1. ZrOS (P4/nmm), with the lattice vectors of UOS: DFT (PBEsol) single-crystal elastic constant C33 100.1 GPa, single-crystal elastic constant C44 49.26 GPa, ν (Hill average) 0.260, longitudinal wave speed c_L in a polycrystal 5.478 km/s, speed of sound (shear waves, polycrystal) 3.122 km/s, Debye temperature Θ_D from the average sound velocity 414.9 K
2. AgBa2SbO6 (I4/m): DFT (PBEsol) single-crystal elastic constant C33 120.8 GPa, single-crystal elastic constant C44 21.52 GPa, ν (Hill average) 0.344, longitudinal wave speed c_L in a polycrystal 4.842 km/s, speed of sound (shear waves, polycrystal) 2.360 km/s, Debye temperature Θ_D from the average sound velocity 324.5 K
3. Cu8Ni2RhRu (I4/mmm): r2SCAN meta-GGA single-crystal elastic constant C33 206.8 GPa, single-crystal elastic constant C44 107.9 GPa, largest local magnetic moment (spin contribution) 1.587 Bohr magnetons, ν (Hill average) 0.353, longitudinal wave speed c_L in a polycrystal 5.220 km/s, speed of sound (shear waves, polycrystal) 2.490 km/s
4. Pb3NiBa (I4mm), with the lattice vectors of BaPdPb3: r2SCAN meta-GGA single-crystal elastic constant C33 62.75 GPa, single-crystal elastic constant C44 16.95 GPa, ν (Hill average) 0.281, longitudinal wave speed c_L in a polycrystal 2.637 km/s, speed of sound (shear waves, polycrystal) 1.455 km/s, Debye temperature Θ_D from the average sound velocity 155.2 K